gaseous RhS2, name: rhodium disulfide
functional: binary-encounter-Bethe (BEB) theory on G0W0 levels//ωB97X-D3(BJ)
remark: not checked against measurements; a ground state's spin is unsure; a species has a lower, rearranged form
electron-impact ionization rate coefficient (Maxwellian electrons, kT = 2 eV): 7.4e-16 m³/s
electron-impact ionization rate coefficient (Maxwellian electrons, kT = 3 eV): 5e-15 m³/s
electron-impact ionization rate coefficient (Maxwellian electrons, kT = 5 eV): 2.7e-14 m³/s
electron-impact ionization rate coefficient (Maxwellian electrons, kT = 10 eV): 1.2e-13 m³/s

gaseous SnH2(iPr), name: dihydrido(isopropyl)tin
functional: binary-encounter-Bethe (BEB) theory on G0W0 levels//ωB97X-D3(BJ)
remark: not checked against measurements
electron-impact ionization rate coefficient (Maxwellian electrons, kT = 2 eV): 6.7e-16 m³/s
electron-impact ionization rate coefficient (Maxwellian electrons, kT = 3 eV): 4.4e-15 m³/s
electron-impact ionization rate coefficient (Maxwellian electrons, kT = 5 eV): 2.5e-14 m³/s
electron-impact ionization rate coefficient (Maxwellian electrons, kT = 10 eV): 1.1e-13 m³/s

gaseous Ge(NH2)2, name: diamidogermanium
functional: binary-encounter-Bethe (BEB) theory on G0W0 levels//ωB97X-D3(BJ)
remark: not checked against measurements
electron-impact ionization rate coefficient (Maxwellian electrons, kT = 2 eV): 4.5e-16 m³/s
electron-impact ionization rate coefficient (Maxwellian electrons, kT = 3 eV): 3.1e-15 m³/s
electron-impact ionization rate coefficient (Maxwellian electrons, kT = 5 eV): 1.7e-14 m³/s
electron-impact ionization rate coefficient (Maxwellian electrons, kT = 10 eV): 7.6e-14 m³/s

gaseous NiHCl, name: chlorohydridonickel
functional: binary-encounter-Bethe (BEB) theory on Hartree-Fock orbitals with an ωB97M-V threshold
remark: not checked against measurements
electron-impact ionization rate coefficient (Maxwellian electrons, kT = 2 eV): 1.5e-16 m³/s

gaseous GeH3Ph, name: phenylgermane
functional: binary-encounter-Bethe (BEB) theory on G0W0 levels//ωB97X-D3(BJ)
remark: not checked against measurements
electron-impact ionization rate coefficient (Maxwellian electrons, kT = 2 eV): 5.9e-16 m³/s
electron-impact ionization rate coefficient (Maxwellian electrons, kT = 3 eV): 4.5e-15 m³/s
electron-impact ionization rate coefficient (Maxwellian electrons, kT = 5 eV): 2.8e-14 m³/s
electron-impact ionization rate coefficient (Maxwellian electrons, kT = 10 eV): 1.4e-13 m³/s

gaseous SnCl3(NEt2), name: trichloro(diethylamido)tin
functional: binary-encounter-Bethe (BEB) theory on G0W0 levels//ωB97X-D3(BJ)
remark: not checked against measurements
electron-impact ionization rate coefficient (Maxwellian electrons, kT = 2 eV): 5.2e-16 m³/s
electron-impact ionization rate coefficient (Maxwellian electrons, kT = 3 eV): 4.8e-15 m³/s
electron-impact ionization rate coefficient (Maxwellian electrons, kT = 5 eV): 3.4e-14 m³/s
electron-impact ionization rate coefficient (Maxwellian electrons, kT = 10 eV): 1.9e-13 m³/s

gaseous SnCl3(NMe2), name: trichloro(dimethylamido)tin
functional: binary-encounter-Bethe (BEB) theory on G0W0 levels//ωB97X-D3(BJ)
remark: not checked against measurements
electron-impact ionization rate coefficient (Maxwellian electrons, kT = 2 eV): 4.1e-16 m³/s
electron-impact ionization rate coefficient (Maxwellian electrons, kT = 3 eV): 3.8e-15 m³/s
electron-impact ionization rate coefficient (Maxwellian electrons, kT = 5 eV): 2.7e-14 m³/s
electron-impact ionization rate coefficient (Maxwellian electrons, kT = 10 eV): 1.5e-13 m³/s

gaseous BMe2(NMe3), name: dimethyl(trimethylamine)boron
functional: binary-encounter-Bethe (BEB) theory on G0W0 levels//ωB97X-D3(BJ)
remark: not checked against measurements
electron-impact ionization rate coefficient (Maxwellian electrons, kT = 2 eV): 2.4e-15 m³/s
electron-impact ionization rate coefficient (Maxwellian electrons, kT = 3 eV): 9.4e-15 m³/s
electron-impact ionization rate coefficient (Maxwellian electrons, kT = 5 eV): 3.9e-14 m³/s
electron-impact ionization rate coefficient (Maxwellian electrons, kT = 10 eV): 1.7e-13 m³/s

gaseous MoO2(NH2)2, name: diamidodioxomolybdenum
functional: binary-encounter-Bethe (BEB) theory on G0W0 levels//ωB97X-D3(BJ)
remark: not checked against measurements
electron-impact ionization rate coefficient (Maxwellian electrons, kT = 2 eV): 2.6e-16 m³/s
electron-impact ionization rate coefficient (Maxwellian electrons, kT = 3 eV): 2.3e-15 m³/s
electron-impact ionization rate coefficient (Maxwellian electrons, kT = 5 eV): 1.6e-14 m³/s
electron-impact ionization rate coefficient (Maxwellian electrons, kT = 10 eV): 8.5e-14 m³/s

gaseous MnH(CO)4, name: tetracarbonylhydridomanganese
functional: binary-encounter-Bethe (BEB) theory on G0W0 levels//ωB97X-D3(BJ)
remark: not checked against measurements
electron-impact ionization rate coefficient (Maxwellian electrons, kT = 2 eV): 4e-16 m³/s
electron-impact ionization rate coefficient (Maxwellian electrons, kT = 3 eV): 2.8e-15 m³/s
electron-impact ionization rate coefficient (Maxwellian electrons, kT = 5 eV): 1.7e-14 m³/s
electron-impact ionization rate coefficient (Maxwellian electrons, kT = 10 eV): 9.5e-14 m³/s

gaseous BF3, name: boron trifluoride
functional: binary-encounter-Bethe (BEB) theory on G0W0 levels//ωB97X-D3(BJ)
remark: not checked against measurements
electron-impact ionization rate coefficient (Maxwellian electrons, kT = 2 eV): 5.2e-18 m³/s
electron-impact ionization rate coefficient (Maxwellian electrons, kT = 3 eV): 1.2e-16 m³/s
electron-impact ionization rate coefficient (Maxwellian electrons, kT = 5 eV): 1.8e-15 m³/s
electron-impact ionization rate coefficient (Maxwellian electrons, kT = 10 eV): 1.7e-14 m³/s

gaseous W(vinyl)F5, name: pentafluoro(vinyl)tungsten
functional: binary-encounter-Bethe (BEB) theory on G0W0 levels//ωB97X-D3(BJ)
remark: not checked against measurements
electron-impact ionization rate coefficient (Maxwellian electrons, kT = 2 eV): 1.1e-16 m³/s
electron-impact ionization rate coefficient (Maxwellian electrons, kT = 3 eV): 1.2e-15 m³/s
electron-impact ionization rate coefficient (Maxwellian electrons, kT = 5 eV): 1.1e-14 m³/s
electron-impact ionization rate coefficient (Maxwellian electrons, kT = 10 eV): 7.2e-14 m³/s

gaseous MoO2Cl2(SMe2), name: dichloro(dimethyl sulfide)dioxomolybdenum
functional: binary-encounter-Bethe (BEB) theory on G0W0 levels//ωB97X-D3(BJ)
remark: not checked against measurements
electron-impact ionization rate coefficient (Maxwellian electrons, kT = 2 eV): 4.4e-16 m³/s
electron-impact ionization rate coefficient (Maxwellian electrons, kT = 3 eV): 4.2e-15 m³/s
electron-impact ionization rate coefficient (Maxwellian electrons, kT = 5 eV): 3e-14 m³/s
electron-impact ionization rate coefficient (Maxwellian electrons, kT = 10 eV): 1.6e-13 m³/s

gaseous GaH, name: gallium monohydride
functional: binary-encounter-Bethe (BEB) theory on G0W0 levels//ωB97X-D3(BJ)
remark: not checked against measurements
electron-impact ionization rate coefficient (Maxwellian electrons, kT = 2 eV): 4.6e-16 m³/s
electron-impact ionization rate coefficient (Maxwellian electrons, kT = 3 eV): 2.5e-15 m³/s
electron-impact ionization rate coefficient (Maxwellian electrons, kT = 5 eV): 1.1e-14 m³/s
electron-impact ionization rate coefficient (Maxwellian electrons, kT = 10 eV): 4.3e-14 m³/s

gaseous Rh(MeCp), name: (methylcyclopentadienyl)rhodium
functional: binary-encounter-Bethe (BEB) theory on G0W0 levels//ωB97X-D3(BJ)
remark: not checked against measurements
electron-impact ionization rate coefficient (Maxwellian electrons, kT = 2 eV): 2.2e-15 m³/s
electron-impact ionization rate coefficient (Maxwellian electrons, kT = 3 eV): 1.1e-14 m³/s
electron-impact ionization rate coefficient (Maxwellian electrons, kT = 5 eV): 5e-14 m³/s
electron-impact ionization rate coefficient (Maxwellian electrons, kT = 10 eV): 2e-13 m³/s

gaseous HCOF, name: formyl fluoride
functional: binary-encounter-Bethe (BEB) theory on G0W0 levels//ωB97X-D3(BJ)
remark: not checked against measurements
electron-impact ionization rate coefficient (Maxwellian electrons, kT = 2 eV): 2e-17 m³/s
electron-impact ionization rate coefficient (Maxwellian electrons, kT = 3 eV): 2.7e-16 m³/s
electron-impact ionization rate coefficient (Maxwellian electrons, kT = 5 eV): 2.7e-15 m³/s
electron-impact ionization rate coefficient (Maxwellian electrons, kT = 10 eV): 2e-14 m³/s

gaseous CoH, name: cobalt monohydride
functional: binary-encounter-Bethe (BEB) theory on G0W0 levels//ωB97X-D3(BJ)
remark: not checked against measurements
electron-impact ionization rate coefficient (Maxwellian electrons, kT = 2 eV): 3.4e-16 m³/s
electron-impact ionization rate coefficient (Maxwellian electrons, kT = 3 eV): 2e-15 m³/s
electron-impact ionization rate coefficient (Maxwellian electrons, kT = 5 eV): 9.6e-15 m³/s
electron-impact ionization rate coefficient (Maxwellian electrons, kT = 10 eV): 3.9e-14 m³/s

gaseous MnOF, name: fluorooxomanganese
functional: binary-encounter-Bethe (BEB) theory on G0W0 levels//ωB97X-D3(BJ)
remark: not checked against measurements; spin-contaminated
electron-impact ionization rate coefficient (Maxwellian electrons, kT = 2 eV): 7e-17 m³/s
electron-impact ionization rate coefficient (Maxwellian electrons, kT = 3 eV): 7.4e-16 m³/s
electron-impact ionization rate coefficient (Maxwellian electrons, kT = 5 eV): 5.9e-15 m³/s
electron-impact ionization rate coefficient (Maxwellian electrons, kT = 10 eV): 3.5e-14 m³/s

gaseous GeEtCl3, name: trichloro(ethyl)germane
functional: binary-encounter-Bethe (BEB) theory on G0W0 levels//ωB97X-D3(BJ)
remark: not checked against measurements
electron-impact ionization rate coefficient (Maxwellian electrons, kT = 2 eV): 2.9e-16 m³/s
electron-impact ionization rate coefficient (Maxwellian electrons, kT = 3 eV): 3e-15 m³/s
electron-impact ionization rate coefficient (Maxwellian electrons, kT = 5 eV): 2.3e-14 m³/s
electron-impact ionization rate coefficient (Maxwellian electrons, kT = 10 eV): 1.3e-13 m³/s

gaseous PH2, name: phosphorus dihydride
functional: binary-encounter-Bethe (BEB) theory on G0W0 levels//ωB97X-D3(BJ)
remark: not checked against measurements
electron-impact ionization rate coefficient (Maxwellian electrons, kT = 2 eV): 1.7e-16 m³/s
electron-impact ionization rate coefficient (Maxwellian electrons, kT = 3 eV): 1.4e-15 m³/s
electron-impact ionization rate coefficient (Maxwellian electrons, kT = 5 eV): 8.3e-15 m³/s
electron-impact ionization rate coefficient (Maxwellian electrons, kT = 10 eV): 3.9e-14 m³/s

gaseous SI2, name: sulfur diiodide
functional: binary-encounter-Bethe (BEB) theory on G0W0 levels//ωB97X-D3(BJ)
remark: not checked against measurements
electron-impact ionization rate coefficient (Maxwellian electrons, kT = 2 eV): 8.5e-16 m³/s
electron-impact ionization rate coefficient (Maxwellian electrons, kT = 3 eV): 5.9e-15 m³/s
electron-impact ionization rate coefficient (Maxwellian electrons, kT = 5 eV): 3.2e-14 m³/s
electron-impact ionization rate coefficient (Maxwellian electrons, kT = 10 eV): 1.4e-13 m³/s

gaseous Al(NEtMe)3, name: tris(ethylmethylamido)aluminium
functional: binary-encounter-Bethe (BEB) theory on G0W0 levels//ωB97X-D3(BJ)
remark: not checked against measurements
electron-impact ionization rate coefficient (Maxwellian electrons, kT = 2 eV): 1.3e-15 m³/s
electron-impact ionization rate coefficient (Maxwellian electrons, kT = 3 eV): 9e-15 m³/s
electron-impact ionization rate coefficient (Maxwellian electrons, kT = 5 eV): 5.4e-14 m³/s
electron-impact ionization rate coefficient (Maxwellian electrons, kT = 10 eV): 2.7e-13 m³/s

gaseous MgCp2(OH2), name: aquabis(cyclopentadienyl)magnesium
functional: binary-encounter-Bethe (BEB) theory on G0W0 levels//ωB97X-D3(BJ)
remark: not checked against measurements
electron-impact ionization rate coefficient (Maxwellian electrons, kT = 2 eV): 1.9e-15 m³/s
electron-impact ionization rate coefficient (Maxwellian electrons, kT = 3 eV): 1.1e-14 m³/s
electron-impact ionization rate coefficient (Maxwellian electrons, kT = 5 eV): 5.5e-14 m³/s
electron-impact ionization rate coefficient (Maxwellian electrons, kT = 10 eV): 2.4e-13 m³/s

gaseous MoEtCl, name: chloro(ethyl)molybdenum
functional: binary-encounter-Bethe (BEB) theory on G0W0 levels//ωB97X-D3(BJ)
remark: not checked against measurements
electron-impact ionization rate coefficient (Maxwellian electrons, kT = 2 eV): 9e-16 m³/s
electron-impact ionization rate coefficient (Maxwellian electrons, kT = 3 eV): 5.7e-15 m³/s
electron-impact ionization rate coefficient (Maxwellian electrons, kT = 5 eV): 3e-14 m³/s
electron-impact ionization rate coefficient (Maxwellian electrons, kT = 10 eV): 1.3e-13 m³/s